Q: What does HSE06 + SOC give for ZnSnAsP (No. 9)?
A: The S (undoped, τ ∝ 1/DOS, 600 K) is -953 μV K⁻¹ and the S (undoped, τ ∝ 1/DOS, 900 K) is -632 μV K⁻¹.

Q: What does HSE06 + SOC give for Ag4Bi3InS8 (No. 166)?
A: The S (undoped, τ ∝ 1/DOS, 300 K) is -163 μV K⁻¹, the S (undoped, τ ∝ 1/DOS, 600 K) is -128 μV K⁻¹ and the S (undoped, τ ∝ 1/DOS, 900 K) is -113 μV K⁻¹.

Task: estimate the HSE06 + SOC result for Ag9GaS6 (No. 1).
Answer: S (undoped, τ ∝ 1/DOS, 600 K) -721 μV K⁻¹ and S (undoped, τ ∝ 1/DOS, 900 K) -467 μV K⁻¹

Q: What does HSE06 + SOC give for Ge4SeS3 (No. 2)?
A: The S (undoped, τ ∝ 1/DOS, 900 K) is -293 μV K⁻¹.